DFT results

V5Ni in Cmmm
functional: HSE06
remark: without LO-TO splitting
ω_max(Γ): 311 cm^-1

NbTiN2 in Pmc21
functional: SevenNet-0 (machine-learned potential)
Voigt–Reuss–Hill shear modulus: 151.4 GPa
VRH Young's modulus: 392.2 GPa
ν (Hill average): 0.295
aggregate compressional wave velocity VP: 8.836 km/s
transverse wave speed cT in a polycrystalline solid: 4.766 km/s
θD from the mean sound velocity: 723.1 K

NOClF4 in I4cm, pressure: 3 GPa
functional: rVV10
volume per atom: 12.9 Å³ per atom

Ir5Pt3 in P4/mmm
functional: SevenNet-l3i5 (machine-learned potential)
elastic stiffness coefficient c44: 99.20 GPa
ν (Hill average): 0.373
aggregate compressional wave velocity VP: 4.393 km/s
transverse wave speed cT in a polycrystalline solid: 1.977 km/s
θD from the mean sound velocity: 269.0 K

Ti4IrAu in P4/mmm
functional: HSE06
Voigt–Reuss–Hill shear modulus: 88.84 GPa
VRH Young's modulus: 227.5 GPa
elastic stiffness coefficient c11: 315.3 GPa
elastic stiffness coefficient c12: 89.92 GPa
elastic stiffness coefficient c13: 139.3 GPa
elastic stiffness coefficient c33: 201.5 GPa

L10 PtPd
functional: TPSS
volume per atom: 15.1 Å³ per atom

wurtzite silicon carbide, (11-20) plane strained biaxially by +0.75%
functional: DD-r²SCANH
calculated Eg: 3.41 eV
observed: unstrained SiC (2H, P63mc): band gap 3.3 eV

In3GaP2Sb2 in R3m, (0001) plane strained biaxially by +3.6%
functional: TPSS
calculated Eg: 0.00 eV